Ag1 Ba1 Li1 Se2 [No. 67] / SevenNet-l3i5+D3(BJ) (machine-learned potential) / lowest q = 0 optical phonon frequency ν$_{opt}$ (minus sign if imaginary) -195.1 1/cm